Computed values

triclinic BiScS₂ (P1, #1) by HSE06 -> computed bandgap 0.6 eV
triclinic BaCr(BO₃)₂ (P-1, #2) by HSE06 -> computed bandgap 1.8 eV
rhombohedral Tl₄Ba₃O₉ (R3, #146) by HSE06 -> computed bandgap 0.9 eV
K3Ba2US6 (C2/m) by HSE06 -> computed bandgap 2.8 eV
LiBa2CoH6 (P-3m1) by HSE06 -> computed bandgap 1.6 eV
rhombohedral Sr₆HoSc(BO₃)₆ (R-3, #148) by HSE06 (remark: 4f levels left out) -> computed bandgap 6.6 eV
MgMnF4 (P21/c) by HSE06 -> computed bandgap 5.6 eV
tetragonal Tl₂MnBr₄Cl (P4/mmm, #123) by HSE06 -> computed bandgap 0.0 eV
orthorhombic LiBaNdS₃ (Pnma, #62) by HSE06 (remark: 4f levels left out) -> computed bandgap 2.7 eV
LiBa2Cu3O6 (Fmmm) by HSE06 -> computed bandgap 2.0 eV
Ti3NiPd3 (C2/m) by r²SCAN -> computed bandgap 0.0 eV
monoclinic C₅H₆OS (P2₁/c, #14) by HSE06 -> computed bandgap 4.5 eV
tetragonal La₂Ni₄CuP₃ (P-4m2, #115) by r²SCAN -> computed bandgap 0.0 eV
tetragonal Sr₄MnSnO₈ (P4/mmm, #123) by HSE06 -> computed bandgap 1.9 eV
monoclinic Sr₂ScIrO₆ (C2/m, #12) by HSE06 -> computed bandgap 0.6 eV
hexagonal SrAuSb (P6₃/mmc, #194) by HSE06 -> computed bandgap 0.0 eV
KNa2FeH6 (P-1) by HSE06 -> computed bandgap 3.5 eV
SrNi2Sn2 (Fddd) by r²SCAN -> computed bandgap 0.0 eV
triclinic ZnSnF₄ (P1, #1) by HSE06 -> computed bandgap 4.5 eV
monoclinic CuPtO₄ (P2₁/c, #14) by HSE06 -> computed bandgap 0.2 eV
cubic Rb₂SrNiF₆ (Fm-3m, #225) by HSE06 -> computed bandgap 6.5 eV
tetragonal V₃O₆(AsO₄) (P-4m2, #115) by r2SCAN+rVV10 -> computed bandgap 1.9 eV
TiV4Ir5 (Pmma) by r²SCAN -> computed bandgap 0.0 eV
tetragonal TlAg₂InSe₄ (I-4, #82) by HSE06 -> computed bandgap 0.4 eV